Calculated properties

hybrid DFT (HSE06) run on Ag2AlSbTe4 (I-4, #82), Pb dopant on an Ag site (site 2 of 2), 1 in 10 (remark: doubtful: it includes the strain energy of another functional's geometry) finished: substitution energy = 1.13 eV
DFT (r2SCAN) run on Pb2SeTe (Pm), Br substituting for Te (site 2 of 3), 1 in 6 (remark: doubtful) finished: substitution energy = -0.48 eV
r2SCAN+rVV10 run on tetragonal Fe2B (I4/mcm), C substituting for B, 1 in 8 finished: substitution energy = 1.78 eV
DFT (r2SCAN) run on LaPt4Zn (Cmmm, #65), Cu dopant on a Zn site, 1 in 6 finished: substitution energy = 0.76 eV
hybrid DFT (HSE06) run on cubic O3Y2 (Ia-3, #206), Ba dopant on an Y site (site 1 of 2), 1 in 16 (remark: doubtful: it includes the strain energy of another functional's geometry) finished: substitution energy = 6.50 eV
AM05 run on MgPt5Ga (P4/mmm), In substituting for Ga, 1 in 4 (remark: doubtful: it includes the strain energy of another functional's geometry) finished: substitution energy = 1.08 eV
DFT (r2SCAN) run on ordered Hf0.5Zr0.5Fe2 (F-43m, #216), Mn dopant on a Fe site, 1 in 16 finished: substitution energy = 0.08 eV
r2SCAN+rVV10 run on Ba2VN3 (Cmcm), S substituting for N (6-fold site), 1 in 18 finished: substitution energy = 0.64 eV
SevenNet-l3i5 (machine-learned potential) run on Hg3SeTe5Zn3 (Pm, #6), Cd dopant on a Hg site (site 2 of 3), 1 in 6 finished: substitution energy = -0.60 eV
r2SCAN+rVV10 run on MnFeGe (Pmmn), Os substituting for Fe, 1 in 8 (remark: doubtful: it includes the strain energy of another functional's geometry) finished: substitution energy = 0.59 eV
DFT (r2SCAN) run on Al2As4Ba2Ca (P-1, #2), Ge dopant on an Al site, 1 in 8 (remark: doubtful) finished: substitution energy = 1.72 eV
mBEEF run on Pd5ZnBi (P4/mmm), Sb substituting for Bi, 1 in 4 finished: substitution energy = -0.87 eV